Calculated properties

compound  space group  functional  result
thallium barium iodide TlBa3I2  #71  r2SCAN+rVV10  occupation n_6s per Tl atom 1.7; occupied Tl 6s band center relative to the Fermi level -6.09 eV; occupation n_6p per Tl atom 3.5; occupied Tl 6p band center relative to the Fermi level -0.49 eV; occupation n_5p per Ba atom 6.0; occupied Ba 5p band center relative to the Fermi level -14.58 eV
WSe6ICl6  #2  r2SCAN+U+rVV10  on-site magnetic moment m_W 0.64 Bohr magnetons
LiEuSiO4  #14  r²SCAN  formation energy per atom -3.0 eV atom⁻¹
AgCrGeSe3  #63  r²SCAN  principal EFG component Vzz at the Ge site -8.12 ×10²¹ V/m²; asymmetry parameter of the electric field gradient at Ge 0.55; size of the Ge NMR quadrupolar coupling CQ 38.5 MHz; highest Ge NQR frequency 6.25 MHz
V7Ru6B8  P6/m  r²SCAN  average volume per atom 10 Å3/atom
Mn2Co2NiIrAl2  #115  r²SCAN  density of states at the Fermi level 0.28 per eV per atom
CaC8O4F4·4H2O  #11  r2SCAN+rVV10  average volume per atom 9 Å3/atom
Eu2Ta2O7Cl2  C2/m  r2SCAN shifted to the HSE06 gap  long-wavelength index of refraction 2.10; optical permittivity ε_opt 4.41; n(589 nm) 2.21; birefringence Δn at long wavelengths 0.087; Δn at 589 nm 0.146; Abbe number (νd) 7.3
cuprous chromite  #12  r2SCAN+U shifted to the HSE06 gap  long-wavelength index of refraction 2.40; optical permittivity ε_opt 5.75; n(589 nm) 2.53; birefringence Δn at long wavelengths 0.201; Δn at 589 nm 0.259; Abbe number (νd) 14
Rh2Te2BrCl  Cm  r2SCAN with spin–orbit coupling  valence-band spin-splitting energy 41 meV; spin-splitting coefficient αVB 0.32 eV Å; conduction-band spin splitting 7 meV
Na2BaUF8  P1  r2SCAN+U  average volume per atom 16 Å3/atom
Mg-Rh-Ag compound Mg4Rh2Ag  #166  r²SCAN  intensity reflection coefficient at 450 nm 56 %; intensity reflection coefficient at 550 nm 62 %; intensity reflection coefficient at 633 nm 67 %; intensity reflection coefficient at 650 nm 67 %